| formula | space group | case | functional | remark | result |
|---|---|---|---|---|---|
| LaZnPO | P4/nmm, tetragonal | point defect Mg<sub>La</sub> | r²SCAN with HSE06 band edges | - | ε(0/-) − E<sub>v</sub> 0.02 eV; E<sub>c</sub> − ε(0/-) 1.42 eV |
| Cr2SiO4 | Fddd | (001) surface, ending in 2 O over Cr2Si, from the bulk band edges | r²SCAN+U | - | conduction band minimum below the vacuum level 2.97 eV |
| Ba<sub>9</sub>In<sub>4</sub>N | I4/m, tetragonal | (001) surface, outermost layer Ba<sub>9</sub>In<sub>4</sub>N, subsurface Ba<sub>9</sub>In<sub>4</sub>N | r2SCAN | - | specific surface energy 0.43 J/m² |
| 3C-silicon carbide | - | point defect Ge<sub>Si</sub>, at the defect's most favorable μ limit | r²SCAN with HSE06 band edges | - | ΔH<sub>f</sub> (E<sub>F</sub> = E<sub>VBM</sub> + E<sub>g</sub>/2) 0.85 eV |
| K2NiF4-type distrontium ruthenate | - | dilute Si dopant | r2SCAN | it replaces Ru; with a chemical potential of -0.86 eV for the replaced atom | solution enthalpy referenced to the pure solute element -5.65 eV |
| NbFeP | Pnma, orthorhombic | (001) surface, outermost layer Fe, subsurface P | r2SCAN | - | vacuum work function 4.25 eV |
| FeSi<sub>4</sub>P<sub>4</sub> | P1, triclinic | point defect Ge<sub>P</sub>, site at 0.63 0.4 0.12, multiplicity 1, Wyckoff letter a | r²SCAN with HSE06 band edges | - | number of singly occupied orbitals in the 0 charge state 1; number of singly occupied orbitals in the -1 charge state 0.00 |
| Bi4V2O11 | P-1 | V vacancy | r²SCAN with HSE06 band edges | - | ε(+/0) − E<sub>v</sub> 0.81 eV; E<sub>c</sub> − ε(+/0) 2.49 eV; ε(0/-) − E<sub>v</sub> 1.32 eV; E<sub>c</sub> − ε(0/-) 1.98 eV; ε(-/2-) − E<sub>v</sub> 1.39 eV; E<sub>c</sub> − ε(-/2-) 1.92 eV |
| baddeleyite-type hafnium oxide | - | Mg<sub>Hf</sub>-N<sub>O</sub> | r2SCAN | the host may rearrange around Mg_Hf–N_O(+5); Mg_Hf–N_O(+5) may not be converged; Mg_Hf–N_O(+3) has rearranged away from the named sites | ε(5+/3+) − E<sub>v</sub> -0.56 eV |
| briartite (Cu<sub>2</sub>FeGeS<sub>4</sub>) | - | (001) surface, outermost layer half a layer of Cu, subsurface 2 S | r2SCAN | - | local moment on the iron atoms nearest the surface 3.25 μ_B |
| Mg5CdS6 | C2/m | (10-1) surface, ending in Mg5CdS6 over Mg5CdS6, from the bulk band edges | r2SCAN | - | conduction band minimum below the vacuum level 2.71 eV |
| UReC2 | Pnma | (111) surface, ending in C (out of UC) over U, Re, C, Re, U (out of UC) and 4 C | r2SCAN | - | vacuum work function 3.59 eV |